Calculations on a CLi₂Sr₂Te(100) slab [Pmn2₁, no. 31] (8.2 Å thin film) with PBE+D3(BJ) yield a conduction band minimum below the vacuum level of 2.01 eV.
With WC, we obtain for Ag₂Br₃Li [Cmmm, no. 65] a mean atomic volume of 22.7 Å³ per atom.
Calculations on a CoPdSi₂(001) slab [P2₁, no. 4] (4.6 Å thin film) with PBEsol yield a surface energy γ of 1.21 J m-2.
With PBEsol, we obtain for rhombohedral antimony [R3̄m, no. 166] (+1.5% biaxial strain in the (0001) plane) an electronic density of states near the Fermi level (within about 0.4 eV) of 0.266 states/eV per atom.
With HSE06@PBE, we obtain for Cd₂S₂SeZn [I4̄m2, no. 119] a calculated max. energy gap near EF of 2.002 eV and a calculated energy separation between the highest filled and lowest empty states of 2.002 eV.
With HSE06, we obtain for ordered In₀.₂₅Al₀.₇₅N [P3m1, no. 156] a calculated max. energy gap near EF of 2.605 eV and a calculated energy separation between the highest filled and lowest empty states of 2.605 eV.
With PBE, we obtain for an AgAs₂CuTe₂(100) slab [Pmn2₁, no. 31] (8.7 Å thin film) a nearest-neighbor distance averaged over all atoms of 2.511 angstrom, a geometric slab thickness excluding atomic radii of 7.138 angstrom and a shortest nearest-neighbor distance of 2.386 angstrom.
With WC, we obtain for a neutral vacant Ti site in titanium monosilicide [Cmmm, no. 65] (supercell size: 32 atoms) an electronic density of states near the Fermi level (within about 0.4 eV) of 0.656 states/eV per atom.
With PBEsol, we obtain for an ordered ZnS₀.₅Te₀.₅(112̄0) slab [P3m1, no. 156] (8.1 Å thin film) a conduction band minimum below the vacuum level of 3.52 eV.
With WC, we obtain for a C₂GePb₃(112̄0) slab [P3m1, no. 156] (3.9 Å thin film) an electronic density of states near the Fermi level (within about 0.2 eV) of 0.300 states/eV per atom.
With AM05, we obtain for a lithium metaborate(010) slab [P2₁/c, no. 14] (6.6 Å thin film) a VBM depth below vacuum of 6.36 eV.
With r2SCAN+D3(BJ), we obtain for Na₆PS₈Sb [P4̄, no. 81] a directionally averaged hole effective mass (harmonic mean) of 1.190 m_0.
With PBE, we obtain for a 2D sheet of Se₆VZr₂ a nearest-neighbor distance averaged over all atoms of 2.610 angstrom, a thickness excluding van der Waals radii of 3.264 angstrom, a cell parameter a of 3.668 angstrom, a b-axis length of 18.99 angstrom and an average distance from Zr to its 6 nearest neighbors of 2.685 angstrom.
Calculations on a GaHfLi(112̄0) slab [P6̄m2, no. 187] (11.0 Å thin film) with PBE yield a surface energy γ of 1.37 J m-2.
With LDA, we obtain for a tantalum hemicarbide(001) slab [Fd3̄m, no. 227] (8.8 Å thin film) an electronic density of states near the Fermi level (within about 0.2 eV) of 0.691 states/eV per atom.
With PBE, we obtain for the (110) surface of zinc-blende AlAs [F-43m] (14.2 Å film) a VBM depth below vacuum of 5.31 eV. In experiments on AlAs (F-43m), the ionisation energy is 6 eV.
Calculations on neutral C at an interstitial site in Al₁₀CuTa [P1̄, no. 2] (36-atom simulation cell, with respect to the elemental phases) with MACE-MPA-0 (machine-learned potential) yield a formation energy E_f of 0.85 eV.
With LDA, we obtain for a 2D sheet of SSeTi [P6₃mc, no. 186] (3-layer slab) a work function of 5.73 eV.
With LDA (VWN), we obtain for an AgMg₃(0001) slab [P6₃/mmc, no. 194] (4.9 Å thin film) (remark: doubtful: it includes the strain energy of another functional's geometry) a surface energy γ of 0.84 J m-2.
With LDA, we obtain for VMo3N4 [P-3m1] an electronic density of states near the Fermi level (within about 0.4 eV) of 0.443 states/eV per atom.
With PBEsol, we obtain for Pb on the Sb site in dicopper antimonide [P4/nmm, no. 129] (site fraction 1/8) an electronic density of states near the Fermi level (within about 0.4 eV) of 0.295 states/eV per atom.
Calculations on a 2D sheet of I₄NiPb [C2/m, no. 12] (1L nanosheet) with LDA (remark: doubtful) yield an average electron effective mass of 1.00 m_0.
Calculations on Ta3NbS8 [Pmm2] with PBE+D3(BJ) (remark: doubtful) yield an electronic density of states near the Fermi level (within about 0.4 eV) of 0.626 states/eV per atom.
Calculations on Y2Al3In3N8 [R-3m] with PW91 yield an enthalpy of formation of -0.80 eV atom⁻¹.
Calculations on the (101̄0) surface of nickeline (nickel arsenide) (6.3 Å thin film) with PBE yield a surface energy γ of 0.83 J m-2.
With r²SCAN, we obtain for a NiPtSi₂(100) slab [Pmn2₁, no. 31] (7.0 Å thin film) a nearest-neighbor distance averaged over all atoms of 2.301 angstrom, a geometric slab thickness excluding atomic radii of 5.239 angstrom and a shortest nearest-neighbor distance of 2.224 angstrom.
With PBEsol, we obtain for Pt₆STe₅ [Cm, no. 8] a shortest nearest-neighbor distance of 2.342 angstrom.
With LAK, we obtain for a 2D sheet of ordered SnS₀.₅Se₁.₅ [P2₁/m, no. 11] (2-layer slab) a conduction band minimum below the vacuum level of 5.06 eV.
With PET-OMat-S+D3(BJ) (machine-learned potential), we obtain for the (001) surface of SnS2 [Fd-3m] (10.6 Å film) a surface energy γ of 0.53 J m-2.
Calculations on a La₂LuO₆Y(112̄0) slab [P3m1, no. 156] (3.8 Å thin film) with PBEsol yield a nearest-neighbor distance averaged over all atoms of 2.148 angstrom, a geometric slab thickness excluding atomic radii of 2.520 angstrom and a shortest nearest-neighbor distance of 2.088 angstrom.
Calculations on B on the Ge site in ilmenite-type manganese metagermanate [R3̄, no. 148] (site fraction 1/8) with PBEsol (remark: doubtful) yield a total spin magnetic moment of the cell of 0.462 μ_B and a largest on-site spin moment of 3.808 μ_B.
With revTPSS, we obtain for ordered Ta₁.₅Nb₀.₅VN₃ [P3, no. 143] an electronic density of states near the Fermi level (within about 0.4 eV) of 0.196 states/eV per atom.